Computed values

At the PBEsol level, Ti6CoSe2 (P-62m) shows a formation energy from the elements of -0.7 eV per atom.
According to r²SCAN, YRhPtAu (Pmmm) has a formation energy from the elements of -0.8 eV per atom.
At the PBEsol level, La3AlS6 (P3m1) shows a formation energy from the elements of -1.7 eV per atom.
According to HSE06, Cd4MgBeSe5Te (Cm) has a formation energy from the elements of -0.8 eV per atom.
According to MACE-MPA-0 (machine-learned potential), Rb4HI2Cl (Cmmm) has a formation energy from the elements of -1.3 eV per atom.
According to HSE06, In5PAs2Sb2 (R3m) (remark: doubtful: it includes the strain energy of another functional's geometry) has a formation energy from the elements of -0.3 eV per atom.
According to HSE06, ScAl4As5 (I-4) has a formation energy from the elements of -0.7 eV per atom.
At the LDA level, TiGaAs (P4/nmm) shows a formation energy from the elements of -0.6 eV per atom.
According to r²SCAN, Cd4ZnSe2Te3 (Imm2) has a formation energy from the elements of -0.6 eV per atom.
At the PBEsol level, Sb3GaN2As2 (Cmm2) shows a formation energy from the elements of 0.4 eV per atom.
At the r²SCAN level, In4GaSb3Te3 (Pmm2) shows a formation energy from the elements of -0.3 eV per atom.
At the PBEsol level, Mg2TiO4 (Pbam) shows a formation energy from the elements of -2.9 eV per atom. In experiments on Mg2TiO4 (Fd-3m), the formation enthalpy is -2163.3 kJ/mol, or -3.203 eV/atom (298 K).